compound  case  method  remark  common logarithm of the net per-site reaction rate in s⁻¹ at 150 °C, competition from other reactions ignored  common logarithm of the net per-site reaction rate in s⁻¹ at 250 °C, competition from other reactions ignored  common logarithm of the net per-site reaction rate in s⁻¹ at 350 °C, competition from other reactions ignored
amorphous SiO2 surface bearing 4.1 OH groups per nm²  reaction O-[C3H9Si]* + Ru(acac)3 → O-Ru(acac)2* + [C3H9Si]acac (Ru(acac)3 = tris(acetylacetonato)ruthenium) at a full inhibitor layer of (dimethylamino)trimethylsilane (bound by SiMe3(NMe2) + H* → SiC3H9* + C2H7N; 2.8 per nm²), less one molecule per cell,, 1.45 nm² surface unit cell, gas-phase pressure of 10 Pa  transition-state theory on rev-vdW-DF2//r²SCAN+rVV10  not checked against measurements; a higher saddle may lie on the way; crowded by its periodic images; one patch of a glass that a learned potential made; the slab has a lower form; with estimated vibrations  -38.4  -32.0  -27.5